Computed values

| Crystal | Case | Functional | Remark | Result |
|---|---|---|---|---|
| a regular Ge-Ge bond with added 2 H near the interface of GeO2 on Ge(001) | 1.1 Å into the Ge from interface 1 | HSE06 | one site in one model; a metastable level; the passivant doesn't stay bonded at the defect; its depth differs with its charge; this method missed its lab check | transition level above valence band of Ge (+2/+1) 0.43 eV |
| missing O atom near the interface of an Al2O3 film on Ge(001) | Ge(001)/a-Al2O3, lower interface (#2), 6.0 Å into the Al2O3, bonded to 3 Al | HSE06 | one site in one model; one charge is only metastable; not converged with the cell's size; this method missed its lab check | transition level above valence band of Ge (+1/0) 1.45 eV; transition level below conduction band of Ge (+1/0) -0.79 eV; transition level above valence band of amorphous Al2O3 (+1/0) 3.72 eV; transition level below conduction band of amorphous Al2O3 (+1/0) 1.72 eV |